Task: estimate the HSE06 on r2SCAN geometries result for an O atom (bonded to 3 Ga; 2.66 Å from the defect) at an O vacancy holding one H (charge +1; as H on metal; the missing O was bonded to 3 Ga; nearest metals Ga at 1.9 Å, Ga at 2.0 Å, Ga at 2.3 Å, Ga at 3.4 Å and Ga at 3.4 Å) in amorphous Ga-Zn oxide (Ga:Zn = 5:1) (remark: such values missed their lab check; a learned potential made the glass).
Answer: quadrupole coupling C_Q of ¹⁷O 5.69 MHz

Q: What does LAK on r2SCAN geometries give for an O atom (bonded to 3 In; 3.30 Å from the defect) at an O vacancy (charge +2; the missing O was bonded to 2 In and 1 Ga; nearest metals In at 2.3 Å, In at 2.4 Å, Ga at 3.3 Å, In at 3.4 Å and In at 3.6 Å) in In-Ga-O in the amorphous phase (In:Ga at. ratio 1:1) (remark: such values missed their lab check; a learned potential made the glass)?
A: The quadrupole coupling C_Q of ¹⁷O is 5.23 MHz.

Q: What does r2SCAN with semicore states give for an O atom (bonded to 2 In and 2 Ga at 1.95 to 2.25 Å) in amorphous In-Ga oxide (In:Ga = 1:2) (defect-free, quenched sample 6) (remark: such values missed their lab check; a learned potential made the glass)?
A: The quadrupole coupling C_Q of ¹⁷O is 2.63 MHz.

Q: What does LAK on r2SCAN geometries give for an O atom (bonded to 1 In and 2 Ga; to 2 In and 2 Ga without the defect; 2.80 Å from the defect) at an O vacancy with one H 2.9 Å away (charge -1; as H on metal; the missing O was bonded to 2 In and 2 Ga; the metals nearest to the vacant site are Zn at 0.9 Å, In at 2.2 Å, In at 2.4 Å, Ga at 2.6 Å and Zn at 3.4 Å) in amorphous InGaZnO_x (In/Ga/Zn molar ratio 2/3/1) (remark: such values missed their lab check; a learned potential made the glass; metals trap two of the electrons, and in HSE06 such forms are almost never as stable as charge +1)?
A: The quadrupole coupling C_Q of ¹⁷O is -4.18 MHz.

Task: estimate the LAK on r2SCAN geometries result for an O atom (bonded to 3 In and 1 Ga; 2.91 Å from the defect) (the higher in coupling of 2 such) at an O vacancy holding one H (charge +1; as H on metal; the missing O was bonded to 4 In; nearest metals In at 2.2 Å, In at 2.4 Å, In at 2.6 Å, In at 2.7 Å and Ga at 2.9 Å) in In-Ga-O in the amorphous phase (In:Ga at. ratio 3:1) (remark: such values missed their lab check; a learned potential made the glass).
Answer: quadrupole coupling C_Q of ¹⁷O 2.74 MHz

Q: What does LAK on r2SCAN geometries give for an O atom (bonded to 2 Ga; 3.91 Å from the defect) at an O vacancy holding one H (charge -1; as H on metal; the missing O was bonded to 1 In and 2 Ga; nearest metals Ga at 1.3 Å, Ga at 1.8 Å, In at 2.4 Å, Ga at 3.1 Å and Ga at 3.6 Å) in In-Ga-O in the amorphous phase (In:Ga at. ratio 1:5) (remark: such values missed their lab check; a learned potential made the glass; the structure isn't a minimum in HSE06; it may ionize in a larger cell; metals trap two of the electrons, and in HSE06 such forms are almost never as stable as charge +1)?
A: The quadrupole coupling C_Q of ¹⁷O is 5.00 MHz.

Q: What does r²SCAN give for an O atom (bonded to 1 In, 1 Ga and 1 Zn; 3.32 Å from the defect) at an O vacancy with one H 3.4 Å away (charge -1; as H on metal; the missing O was bonded to 2 In, 1 Ga and 1 Zn; the metals nearest to the vacant site are In at 1.9 Å, In at 1.9 Å, In at 2.5 Å, Zn at 2.5 Å and Ga at 3.3 Å) in amorphous InGaZnO_x (In/Ga/Zn molar ratio 3/1/1) (remark: such values missed their lab check; a learned potential made the glass; metals trap two of the electrons, and in HSE06 such forms are almost never as stable as charge +1)?
A: The quadrupole coupling C_Q of ¹⁷O is 5.88 MHz and the field-gradient asymmetry η is 0.57.

Task: estimate the r²SCAN result for an O atom (neighbours Ga at 1.82 Å (which has 4 O), Ga at 1.89 Å (4 O), In at 2.08 Å (5 O); 3.35 Å from the defect) at an O vacancy holding one H (charge +1; as H on metal; the missing O was bonded to 1 In and 2 Ga; nearest metals Ga at 1.7 Å, Ga at 2.1 Å, In at 2.5 Å, Ga at 3.0 Å and Zn at 3.6 Å) in amorphous InGaZnO_x (In/Ga/Zn molar ratio 3/2/1) (remark: such values missed their lab check; a learned potential made the glass).
Answer: quadrupole coupling C_Q of ¹⁷O 5.29 MHz and field-gradient asymmetry η 0.06

Q: What does r²SCAN give for an O atom (bonded to 3 In and 1 Ga; 3.18 Å from the defect) at interstitial H (charge -1; as H on metal; nearest metals Zn at 1.6 Å, In at 2.4 Å, Ga at 2.9 Å, In at 3.0 Å and In at 3.0 Å) in amorphous InGaZnO_x (In/Ga/Zn molar ratio 4/1/1) (remark: such values missed their lab check; a learned potential made the glass; usually not the lowest form at this charge)?
A: The quadrupole coupling C_Q of ¹⁷O is 2.40 MHz and the field-gradient asymmetry η is 0.22.

Task: estimate the HSE06 on r2SCAN geometries result for an O atom (bonded to 1 In, 1 Ga and 1 Zn; 3.81 Å from the defect) at an O vacancy holding one H (charge -1; as H on metal; the missing O was bonded to 2 In and 1 Zn; nearest metals In at 1.8 Å, In at 1.9 Å, Zn at 2.2 Å, Ga at 3.3 Å and Zn at 3.5 Å) in InGaZnO4 quenched into the amorphous state at 3 K ps⁻¹ (remark: such values missed their lab check; a learned potential made the glass; it may ionize in a larger cell; metals trap two of the electrons, and in HSE06 such forms are almost never as stable as charge +1).
Answer: quadrupole coupling C_Q of ¹⁷O 5.62 MHz

Q: What does r²SCAN give for an O atom (bonded to 4 In; 2.25 Å from the defect) at interstitial H (charge -1; as H on metal; nearest metals In at 1.8 Å, In at 2.1 Å, In at 2.8 Å, Ga at 3.1 Å and In at 3.2 Å) in amorphous In-Ga-Zn oxide (In:Ga:Zn = 2:1:1) (remark: such values missed their lab check; a learned potential made the glass; usually not the lowest form at this charge)?
A: The quadrupole coupling C_Q of ¹⁷O is 2.15 MHz and the field-gradient asymmetry η is 0.34.

Q: What does LAK on r2SCAN geometries give for an O atom (bonded to 3 In and 1 Zn at 2.06 to 2.35 Å) in amorphous InGaZnO_x (In/Ga/Zn molar ratio 5/1/6) (pristine, quenched model 5) (remark: such values missed their lab check; a learned potential made the glass)?
A: The quadrupole coupling C_Q of ¹⁷O is 2.97 MHz.

Task: estimate the LAK on r2SCAN geometries result for an O atom (bonded to 3 Ga; 2.86 Å from the defect) at an O vacancy with one H 2.6 Å away (charge -1; as H on metal; the missing O was bonded to 3 Ga; the metals nearest to the vacant site are Ga at 1.4 Å, Ga at 1.6 Å, Ga at 2.2 Å, Ga at 3.4 Å and Zn at 3.4 Å) in Ga-Zn-O in the amorphous phase (Ga:Zn at. ratio 2:1) (remark: such values missed their lab check; a learned potential made the glass; metals trap two of the electrons).
Answer: quadrupole coupling C_Q of ¹⁷O 5.06 MHz

Task: estimate the r²SCAN result for an O atom (bonded to 1 In, 1 Ga and 2 Zn; 3.85 Å from the defect) at an O vacancy with one H 3.4 Å away (charge -1; as H on metal; the missing O was bonded to 1 Ga and 3 Zn; the metals nearest to the vacant site are Zn at 1.5 Å, Ga at 1.6 Å, Zn at 2.8 Å, Zn at 3.3 Å and Zn at 3.4 Å) in amorphous InGaZnO_x (In/Ga/Zn molar ratio 1/1/2) (remark: such values missed their lab check; a learned potential made the glass; metals trap two of the electrons, and in HSE06 such forms are almost never as stable as charge +1).
Answer: quadrupole coupling C_Q of ¹⁷O -3.33 MHz and field-gradient asymmetry η 0.55

Q: What does LAK on r2SCAN geometries give for an O atom (bonded to 4 Zn; 3.58 Å from the defect) at an O vacancy holding one H (charge +1; as H on metal; the missing O was bonded to 2 Ga and 1 Zn; nearest metals Ga at 1.9 Å, Ga at 2.0 Å, Zn at 2.6 Å, Zn at 3.0 Å and Zn at 3.4 Å) in Ga-Zn-O in the amorphous phase (Ga:Zn at. ratio 1:5) (remark: such values missed their lab check; a learned potential made the glass)?
A: The quadrupole coupling C_Q of ¹⁷O is -1.43 MHz.

Q: What does LAK on r2SCAN geometries give for an O atom (bonded to 4 Zn; 2.88 Å from the defect) at an O vacancy (charge +2; the missing O was bonded to 1 Ga and 3 Zn; nearest metals Zn at 2.0 Å, Zn at 2.5 Å, Zn at 2.8 Å, Zn at 2.8 Å and Ga at 3.0 Å) in amorphous InGaZnO_x (In/Ga/Zn molar ratio 1/3/6) (remark: such values missed their lab check; a learned potential made the glass; includes a lasting rearrangement of the glass)?
A: The quadrupole coupling C_Q of ¹⁷O is -3.18 MHz.

Task: estimate the HSE06 on r2SCAN geometries result for an O atom (bonded to 3 In and 1 Ga; 3.87 Å from the defect) at interstitial H (charge +1; as a hydroxyl; nearest metals In at 2.5 Å, In at 2.5 Å, In at 2.8 Å, In at 3.0 Å and In at 3.1 Å) in In-Ga-O in the amorphous phase (In:Ga at. ratio 2:1) (remark: such values missed their lab check; a learned potential made the glass).
Answer: quadrupole coupling C_Q of ¹⁷O 1.73 MHz

Task: estimate the HSE06 on r2SCAN geometries result for an O atom (bonded to 3 In; 3.38 Å from the defect) at an O vacancy (charge 0; the missing O was bonded to 4 In; nearest metals In at 1.4 Å, In at 2.0 Å, In at 2.4 Å, In at 2.8 Å and Zn at 3.7 Å) in In-Zn-O in the amorphous phase (In:Zn at. ratio 2:1) (remark: such values missed their lab check; a learned potential made the glass).
Answer: quadrupole coupling C_Q of ¹⁷O 5.16 MHz

Q: What does HSE06 on r2SCAN geometries give for an O atom (bonded to 2 In and 2 Ga; 2.81 Å from the defect) at an O vacancy holding one H (charge -1; as H on metal; the missing O was bonded to 1 In, 2 Ga and 1 Zn; nearest metals Zn at 2.1 Å, In at 2.2 Å, Ga at 2.2 Å, Ga at 2.8 Å and Zn at 3.1 Å) in amorphous In-Ga-Zn oxide (In:Ga:Zn = 1:4:1) (remark: such values missed their lab check; a learned potential made the glass; it may ionize in a larger cell; metals trap two of the electrons, and in HSE06 such forms are almost never as stable as charge +1)?
A: The quadrupole coupling C_Q of ¹⁷O is -2.42 MHz.

Q: What does r²SCAN give for an O atom (bonded to 3 In and 1 Zn; to 2 In and 2 Zn without the defect; 3.58 Å from the defect) at an O vacancy with one H 4.2 Å away (charge +1; as H on metal; the missing O was bonded to 3 In and 1 Zn; the metals nearest to the vacant site are In at 2.0 Å, In at 2.3 Å, In at 2.5 Å, Zn at 2.6 Å and Zn at 2.6 Å) in In-Zn-O in the amorphous phase (In:Zn at. ratio 1:1) (remark: such values missed their lab check; a learned potential made the glass)?
A: The quadrupole coupling C_Q of ¹⁷O is -1.21 MHz and the field-gradient asymmetry η is 0.85.

Task: estimate the r²SCAN result for an O atom (bonded to 1 In and 2 Zn; 2.59 Å from the defect) at interstitial H (charge -1; as H on metal; nearest metals Zn at 1.7 Å, In at 1.9 Å, Zn at 2.2 Å, In at 2.5 Å and Zn at 2.9 Å) in In-Zn-O in the amorphous phase (In:Zn at. ratio 1:3) (remark: such values missed their lab check; a learned potential made the glass; usually not the lowest form at this charge).
Answer: quadrupole coupling C_Q of ¹⁷O 2.30 MHz and field-gradient asymmetry η 0.82

Task: estimate the LAK on r2SCAN geometries result for an O atom (bonded to 1 Ga and 2 Zn; 3.85 Å from the defect) at an O vacancy (charge +2; the missing O was bonded to 1 Ga and 3 Zn; nearest metals Zn at 2.3 Å, Zn at 2.8 Å, Zn at 3.3 Å, Zn at 3.3 Å and Zn at 3.6 Å) in Ga-Zn-O in the amorphous phase (Ga:Zn at. ratio 1:2) (remark: such values missed their lab check; a learned potential made the glass; includes a lasting rearrangement of the glass).
Answer: quadrupole coupling C_Q of ¹⁷O 4.89 MHz

Q: What does r²SCAN give for an O atom (bonded to 3 Ga; 3.48 Å from the defect) at interstitial H (charge -1; as a hydroxyl; nearest metals Ga at 2.5 Å, Ga at 2.5 Å, Ga at 2.8 Å, Ga at 2.9 Å and Ga at 3.1 Å) in amorphous Ga2O3 (a-Ga2O3) (remark: such values missed their lab check; a learned potential made the glass; metals trap two of the electrons)?
A: The quadrupole coupling C_Q of ¹⁷O is 4.65 MHz and the field-gradient asymmetry η is 0.51.

Task: estimate the LAK on r2SCAN geometries result for an O atom (bonded to 3 In and 1 Zn at 1.94 to 2.42 Å) in In-Zn-O in the amorphous phase (In:Zn at. ratio 5:1) (pristine, quenched model 3) (remark: such values missed their lab check; a learned potential made the glass).
Answer: quadrupole coupling C_Q of ¹⁷O -1.46 MHz